Computed values

We ran r2SCAN+U on GdYCr2O8 in I-4m2 and found that its field gradient Vzz (Gd) is 2.38 ×10²¹ V/m², its field gradient's asymmetry (Gd) is 0.00, its quadrupole coupling size (Gd) is 73.2 MHz, its highest NQR line (Gd) is 36.6 MHz, its field gradient Vzz (Y) is 3.37 ×10²¹ V/m² and its field gradient's asymmetry (Y) is 0.00.
When C22H28Br2N4O2PdS2 in P-1 is calculated with r2SCAN+rVV10 shifted to the HSE06 gap, the refractive index at 589 nm (at 32° from a) is 1.67, the refractive index at 589 nm (at 61° from b) is 2.01 and the refractive index at 589 nm (at 24° from c) is 2.06.
We ran r2SCAN on ZrNiAl-type LaPdSn and found that its mean Bader charge (La) is 1.45 e, its mean Bader charge (Pd) is -1.11 e and its mean Bader charge (Sn) is -0.34 e.
We ran r2SCAN+rVV10 on AgC3O2N4H3 in P-1 and found that its hole mass (at 19° from [011]) is 7.6 m_e and its hole mass (at 6° from [101]) is 19 m_e.